DFT results

| compound | space group | system | method | result |
|---|---|---|---|---|
| CoAgZn$_2$ | P4/mmm | biaxial ε$_∥$ = +0.5%, (001) plane | PBE | length of lattice vector a 2.879 Å; lattice constant c 6.748 Å; calculated density 8.836 g cm⁻³; average nearest-neighbor distance 2.572 Å; shortest Zn–neighbor distance in the first coordination shell 2.493 Å; d$_{max}$ from Zn to its first coordination shell 2.880 Å |
| BiNiO$_3$ | R3c | biaxial ε$_∥$ = +0.8%, (0001) plane | PBEsol | length of lattice vector a 5.467 Å; lattice constant c 12.96 Å; calculated density 9.374 g cm⁻³; average nearest-neighbor distance 2.029 Å; shortest Bi–neighbor distance in the first coordination shell 2.367 Å; d$_{max}$ from Bi to its first coordination shell 2.399 Å |